Computed values

| formula | symmetry | theory | result |
|---|---|---|---|
| BaAu2Bi2 | P2_1/m, #11 | r2SCAN+rVV10 | C46 -1.8 GPa |
| BaPdAuGe2 | P4/nmm | r²SCAN | resistivity–mean free path product along the worst axis 40.9 ×10⁻¹⁶ Ω m² |
| PtZnAl2 | Cmcm, #63 | r²SCAN | modulus of the aluminum nuclear quadrupole coupling e²Qq/h 5.55 MHz; frequency of the uppermost Al NQR line 1.49 MHz |
| C5H6N2OS | P21/c | r2SCAN+rVV10 | VB1–VB2 splitting 0.00 eV |
| Tc3Ru | P6_3/mmc, #194 | r²SCAN | mean Bader charge on technetium atoms 0.12 e; mean Bader charge on ruthenium atoms -0.36 e |
| CaLaNi2Al4 | Amm2, #38 | r²SCAN | electric field gradient Vzz at Ca -3.08 ×10²¹ V/m²; electric field gradient asymmetry η at the calcium nucleus 0.76; modulus of the calcium nuclear quadrupole coupling e²Qq/h 3.04 MHz; frequency of the uppermost Ca NQR line 0.611 MHz; electric field gradient Vzz at La 12.9 ×10²¹ V/m²; electric field gradient asymmetry η at the lanthanum nucleus 0.88 |
| LaYRhGe | Amm2, #38 | r²SCAN | number of 5d electrons per lanthanum atom in filled states 2.2; La 5d-band center vs. EF (occupied states) -2.28 eV; number of 4f electrons per lanthanum atom in filled states 0.2; La 4f-band center vs. EF (occupied states) -1.90 eV; number of 4d electrons per yttrium atom in filled states 1.8; Y 4d-band center vs. EF (occupied states) -2.14 eV |
| Sr6Sb2PS | P2_1/c, #14 | r2SCAN+rVV10 | number of 3p electrons per sulfur atom in filled states 5.4; S 3p-band center vs. EF (occupied states) -4.29 eV |
| Pd4Au3Zn2 | C2/m, #12 | r²SCAN | resistivity–mean free path product along the worst axis 17.5 ×10⁻¹⁶ Ω m² |
| LaAg2PuO2Te2 | P4mm, #99 | HSE | theoretical min. direct gap 2.19 eV |
| InNF | C2/m | r2SCAN+rVV10 shifted to the HSE06 gap | theoretical energy difference ΔE (absorption onset minus band gap) 1.04 eV; optical absorption edge at 10 μm⁻¹ (direct transitions only) 3.43 eV; direct contribution to the absorption coefficient at 589 nm 0.00 per μm; limiting efficiency of a 0.5-micrometre-thick solar cell based on the direct absorption spectrum 1.6 % |
| Rb2LiCuCl4 | Fddd, #70 | HSE | theoretical electronic band gap 4.27 eV |
| Fr2PuO5 | P4/mmm, #123 | r2SCAN+U | number of 6d electrons per plutonium atom in filled states 1.7; Pu 6d-band center vs. EF (occupied states) -3.79 eV; number of 5f electrons per plutonium atom in filled states 4.9; Pu 5f-band center vs. EF (occupied states) -2.11 eV; number of 2p electrons per oxygen atom in filled states 4.5; O 2p-band center vs. EF (occupied states) -2.36 eV |
| Eu3Sc2O7 | Cmc2_1, #36 | r²SCAN | Drude plasma energy ħΩ_p 0.45 eV; rms band velocity at the Fermi level 0.30 ×10⁵ m/s; ρ·λ 80.1 ×10⁻¹⁶ Ω m²; minimum plasma frequency 0.06 eV; largest principal plasma frequency 0.58 eV; best-axis ρλ 48.9 ×10⁻¹⁶ Ω m² |
| Tl3Sc2VS6 | C2/m, #12 | r²SCAN | magnetic moment per atom 0.17 μB per atom |
| Ba3SrTa2O9 | P-3m1 | r²SCAN | theoretical slope of the minimum direct gap vs. ln(V/V0) -0.77 eV; bulk modulus B 105 GPa |